First-principles data

formula; space group; method; lowest q = 0 optical phonon frequency ν_opt (minus sign if imaginary) [cm⁻¹]
ordered AlAs0.25Sb0.75; R3m; GGA-PBEsol; 41.58